Calculated properties

[DFT-r2SCAN] Fe3Ni (P4/mmm): magnetic moment per atom = 2.32 μ_B/atom
[DFT-r2SCAN] Ir₄NiW₅ (P4/m, No. 83): magnetic moment per atom = 0.00 μ_B/atom
[DFT-PBEsol] Mg₄HfSnC₂N₈ (P2/m, No. 10): magnetic moment per atom = 0.00 μ_B/atom
[r²SCAN+rVV10] Be₂LaB₂O₆F (Pmn2₁, No. 31): magnetic moment per atom = 0.00 μ_B/atom
[r²SCAN+rVV10] Cu₂K₃SiAs₃ (P6̄2m, No. 189): magnetic moment per atom = 0.00 μ_B/atom
[DFT-r2SCAN] HgSnF6 (R-3): magnetic moment per atom = 0.00 μ_B/atom
[DFT-r2SCAN] Be₃Ni (Pm3̄m, No. 221): magnetic moment per atom = 0.00 μ_B/atom
[DFT-r2SCAN] Hg₆TeO₆F₆ (R3̄, No. 148): magnetic moment per atom = 0.00 μ_B/atom
[DFT-r2SCAN] BiSn₂In₂ (Cmcm, No. 63): magnetic moment per atom = 0.00 μ_B/atom
[r²SCAN+rVV10] MgPb₄TeSe₄ (I4/m, No. 87): magnetic moment per atom = 0.00 μ_B/atom
[r²SCAN+rVV10] In₂CaSe₂ (R3̄m, No. 166): magnetic moment per atom = 0.00 μ_B/atom
[DFT-PBEsol] LaTh3C2As2 (R-3m): magnetic moment per atom = 0.00 μ_B/atom
[r²SCAN+rVV10] r-BN: magnetic moment per atom = 0.00 μ_B/atom
[r²SCAN+D4] PtTe₅ (P3̄m1, No. 164): magnetic moment per atom = 0.00 μ_B/atom
[r²SCAN+rVV10] Tl4In8SnSi2Te19 (C2): magnetic moment per atom = 0.00 μ_B/atom
[r²SCAN+rVV10] InCs₂Sb₂ (Cmcm, No. 63): magnetic moment per atom = 0.00 μ_B/atom